First-principles data

Crystal, Case, Theory, Remark, γ_surf (mean of both faces) [J/m2], ΔE vs. bulk monoclinic (P21/c) [meV per cation], Energy of the parent bulk crystal relative to the bulk monoclinic (P21/c) phase [meV per cation], Magnitude of the vacuum-level step across the film [eV]
a free-standing (110) film of 16 cation layers cut from monoclinic (P21/c) Hf0.5Zr0.5O2, "Hf and Zr in alternate planes, bare", r²SCAN+rVV10, not checked against measurements, 1.81, 269.7, 0.4, 0.17